carbon-doped oxide (SiCOH) with two CH3 for every three Si (amorphous Si27C18O45H54 model), reaction Si-CH3 + CH3OH → Si-OCH3 + CH4 of one molecule with one Si-CH3 bond, at one 1.84 Å bond picked for a low transition state and for a low product, with the attacked Si bonded to 3 O and 1 C, and the leaving C to 3 H and 1 Si at angles of 109°, 112° and 112° to the bond, in the product by r²SCAN+rVV10 (remark: the glass is a bond-switching model) → Bader charge on Si at the site of attack 3.26 e, q_Bader(O of the molecule) -1.39 e
amorphous SiCN:H with a hydrogen content of 39 at.% (simulation cell Si36N22C28H54), reaction Si-CH3 + NH3 → Si-NH2 + CH4 of one molecule with one Si-CH3 bond, one reaction site chosen for a low transition state (1.86 Å bond, attacked Si with 2 N and 2 C nearest neighbors, leaving C with 3 H and 1 Si at 110°, 111° and 112° to the bond), evaluated in the pre-reaction complex by r²SCAN+rVV10 (remark: the glass is a bond-switching model) → Bader charge on Si at the site of attack 2.96 e, QTAIM charge of the leaving C atom -0.80 e, q_Bader(N of the molecule) -1.18 e, Bader charge of the transferred hydrogen 0.40 e
amorphous SiO2 of low density, reaction Si-O + H2O → Si-OH + H-O of one molecule with one Si-O bond, at one 1.63 Å bond picked for a low transition state, with the attacked Si bonded to 4 O, and the leaving O to 2 Si at an angle of 125° to the bond, at the transition state by r²SCAN+rVV10 (remark: the glass is a bond-switching model) → Bader charge on Si at the site of attack 3.26 e, QTAIM charge of the leaving O atom -1.55 e, q_Bader(O of the molecule) -1.39 e, Bader charge of the transferred hydrogen 0.66 e
organosilicate glass (SiCOH) with 25% of the bridging O atoms replaced by CH2 (Si32C16O48H32 supercell), reaction Si-O + HBr → Si-Br + H-O of one molecule with one Si-O bond, TS, one site selected for a low TS, site geometry: d(Si–O) = 1.64 Å, ∠Si–O–Si = 135°, neighbors: 3 O + 1 C (attacked Si), 2 Si (leaving O) by r²SCAN+rVV10 (remark: the glass is a bond-switching model) → Bader charge on Si at the site of attack 2.94 e, QTAIM charge of the leaving O atom -1.48 e, q_Bader(Br of the molecule) -0.66 e, Bader charge of the transferred hydrogen 0.66 e
a-Si2N2O, reaction Si-O + H2 → Si-H + H-O of one molecule with one Si-O bond, selected typical bond: 1.6 Å, target Si coordination: 3 O and 1 N, leaving O coordination: 2 Si, bond angle at that O: 145°, reported for the transition state by r²SCAN+rVV10 (remark: a learned potential made the glass; other bonds change too; the attacked bond doesn't fully break) → Bader charge on Si at the site of attack 3.16 e, QTAIM charge of the leaving O atom -1.52 e, Bader charge of the molecule's attacking hydrogen -0.58 e, Bader charge of the transferred hydrogen 0.51 e
amorphous SiOₓ with x = 1.5 (modelled as Si44O66), reaction Si-Si + NH3 → Si-NH2 + H-Si of one molecule with one Si-Si bond, at one 2.33 Å bond picked as typical, with the attacked Si bonded to 3 O and 1 Si, and the leaving Si to 1 O and 3 Si at angles of 104°, 108° and 114° to the bond, at the transition state by r²SCAN+rVV10 (remark: the glass is a bond-switching model; other bonds change too; the highest of 2 saddles) → Bader charge on Si at the site of attack 2.97 e, QTAIM charge of the leaving Si atom 0.94 e, q_Bader(N of the molecule) -1.43 e, Bader charge of the transferred hydrogen -0.64 e
amorphous SiOCN with 11% H (modelled as Si40O40N18C10H14), reaction Si-O + HF → Si-F + H-O of one molecule with one Si-O bond, at one 1.65 Å bond picked for a low transition state, with the attacked Si bonded to 1 O, 2 N and 1 C, and the leaving O to 2 Si at an angle of 121° to the bond, with the molecule beside it, before it reacts by r²SCAN+rVV10 (remark: the glass is a bond-switching model) → Bader charge on Si at the site of attack 3.05 e, QTAIM charge of the leaving O atom -1.62 e, q_Bader(F of the molecule) -0.78 e, Bader charge of the transferred hydrogen 0.74 e
Si-rich a-SiN:H with 13 at.% H (Si52N56H16 model), reaction Si-H + HF → Si-F + H2 of one molecule with one Si-H bond, at one 1.48 Å bond picked as typical, with the attacked Si bonded to 1 H, 2 N and 1 Si, and the leaving H to 1 Si, with the molecule beside it, before it reacts by r²SCAN+rVV10 (remark: the glass is a bond-switching model) → Bader charge on Si at the site of attack 1.85 e, QTAIM charge of the leaving H atom -0.65 e, q_Bader(F of the molecule) -0.81 e, Bader charge of the transferred hydrogen 0.72 e
BSG oxide with a 4:15 B-to-Si atomic ratio (simulation cell Si30B8O72), reaction Si-O + HF → Si-F + H-O of one molecule with one Si-O bond, with the unreacted molecule near a typical 1.63 Å bond between the Si to be attacked (4 O neighbors) and the leaving O (2 Si neighbors, bond angle 126°) by r²SCAN+rVV10 (remark: the glass is a bond-switching model) → Bader charge on Si at the site of attack 3.26 e, QTAIM charge of the leaving O atom -1.63 e, q_Bader(F of the molecule) -0.77 e, Bader charge of the transferred hydrogen 0.74 e
hydrogenated amorphous silicon carbide (SiC:H) with 42% H (modelled as Si40C44H60), reaction Si-H + H2O → Si-OH + H2 of one molecule with one Si-H bond, at one 1.49 Å bond picked for a low transition state, with the attacked Si bonded to H at 1.49, C at 1.86, C at 1.90 and C at 1.92 Å, and the leaving H to 1 Si, before the molecule comes by r²SCAN+rVV10 (remark: the glass is a bond-switching model) → Bader charge on Si at the site of attack 2.72 e, QTAIM charge of the leaving H atom -0.67 e
a-Hf2Si2O5N2, reaction Si-N + H2O → Si-OH + H-N of one molecule with one Si-N bond, at one 1.78 Å bond picked for a low transition state and for a low product, with the attacked Si bonded to 3 O and 1 N, and the leaving N to 3 Si at angles of 116° and 120° to the bond, in the product by r²SCAN+rVV10 (remark: a learned potential made the glass) → Bader charge on Si at the site of attack 3.25 e, QTAIM charge of the leaving N atom -2.04 e, q_Bader(O of the molecule) -1.51 e, Bader charge of the transferred hydrogen 0.51 e
hydrogenated silicon nitride glass (SiN:H, H atomic fraction 20%) represented by Si44N62H26, reaction Si-H + H2 → Si-H + H2 of one molecule with one Si-H bond, at one 1.48 Å bond picked for a low transition state, with the attacked Si bonded to 1 H and 3 N, and the leaving H to 1 Si, in the product by r²SCAN+rVV10 (remark: the glass is a bond-switching model) → Bader charge on Si at the site of attack 3.00 e, Bader charge of the molecule's attacking hydrogen -0.68 e
a-Si3N4, reaction Si-N + H2 → Si-H + H-N of one molecule with one Si-N bond, at one 1.66 Å bond picked for a low transition state and for a low product, with the attacked Si bonded to 4 N, and the leaving N to 2 Si at an angle of 113° to the bond, in the product by r²SCAN+rVV10 (remark: a learned potential made the glass; the attacked bond doesn't fully break) → Bader charge on Si at the site of attack 3.02 e, QTAIM charge of the leaving N atom -1.94 e, Bader charge of the molecule's attacking hydrogen -0.68 e, Bader charge of the transferred hydrogen 0.43 e
OSG (SiCOH) with one methyl group per three Si atoms (modeled as Si30C10O55H30), reaction Si-CH3 + H2 → Si-H + CH4 of one molecule with one Si-CH3 bond, for a single bond of 1.83 Å chosen as representative, the attacked Si having 3 O and 1 C nearest neighbours and the leaving C having 3 H and 1 Si at 109°, 111° and 113° to the bond, molecule adjacent prior to reaction by r²SCAN+rVV10 (remark: the glass is a bond-switching model) → Bader charge on Si at the site of attack 3.15 e, QTAIM charge of the leaving C atom -0.76 e, Bader charge of the molecule's attacking hydrogen -0.01 e, Bader charge of the transferred hydrogen 0.01 e
amorphous silicon oxycarbide with 9% C and no H (modelled as Si42C10O64), reaction Si-O + HF → Si-F + H-O of one molecule with one Si-O bond, at one 1.67 Å bond picked for a low transition state, with the attacked Si bonded to 4 O, and the leaving O to 2 Si at an angle of 133° to the bond, in the product by r²SCAN+rVV10 (remark: the glass is a bond-switching model) → Bader charge on Si at the site of attack 3.28 e, QTAIM charge of the leaving O atom -1.45 e, q_Bader(F of the molecule) -0.84 e, Bader charge of the transferred hydrogen 0.66 e
amorphous SiCN:H with a hydrogen content of 21 at.% (simulation cell Si46N32C26H28), reaction Si-N + NH3 → Si-NH2 + H-N of one molecule with one Si-N bond, at one 1.86 Å bond picked as typical, with the attacked Si bonded to 2 N and 2 C, and the leaving N to 3 Si at angles of 117° and 128° to the bond, with the molecule beside it, before it reacts by r²SCAN+rVV10 (remark: the glass is a bond-switching model; other bonds change too) → Bader charge on Si at the site of attack 2.82 e, QTAIM charge of the leaving N atom -2.27 e, q_Bader(N of the molecule) -1.30 e, Bader charge of the transferred hydrogen 0.46 e
amorphous hydrogenated silicon with 10 at.% hydrogen content (simulated as H12Si108), reaction Si-H + H2 → Si-H + H2 of one molecule with one Si-H bond, at one 1.5 Å bond picked for a low transition state, with the attacked Si bonded to 1 H and 3 Si, and the leaving H to 1 Si, before the molecule comes by r²SCAN+rVV10 (remark: a learned potential made the glass) → Bader charge on Si at the site of attack 0.58 e, QTAIM charge of the leaving H atom -0.62 e
amorphous SiBCN with 8% H (modelled as Si28B24N54C8H10), reaction Si-C + H2O → Si-OH + H-C of one molecule with one Si-C bond, at one 1.9 Å bond picked as typical, with the attacked Si bonded to 2 N and 2 C, and the leaving C to 2 B and 2 Si at angles of 95°, 115° and 130° to the bond, before the molecule comes by r²SCAN+rVV10 (remark: the glass is a bond-switching model) → Bader charge on Si at the site of attack 2.88 e, QTAIM charge of the leaving C atom -2.61 e